Calculated properties

Q: What does optB88-vdW//rev-vdW-DF2 give for atomic Cl adsorbed on Si-terminated TaSi2(10-12) precovered with 17.7 Ta per nm² (1.53 nm² cell) (remark: the same calculation in rev-vdW-DF2 missed its lab check on clean surfaces; the surface itself rearranges; an adsorbed state may be short-lived; the layer has a lower arrangement that the search missed)?
A: The adsorption energy (negative if bound) is -4.96 eV.

Task: estimate the PBEsol on HSE06 geometries result for La on Hf's site next to a vacancy of O in HfZrO4 (Pc) (polar orthorhombic phase, Hf and Zr in alternate (001) planes, charge -2, spin 1/2, on the O site with 2 Hf and 1 Zr at a mean 2.11 Å, about C1 symmetry, nucleus: Zr with 7 O at 2.04 to 2.33 Å, 6.19 Å from the atom with the most spin) (remark: not checked against measurements).
Answer: quadrupole coupling eQVzz/h of ⁹¹Zr 35.3 MHz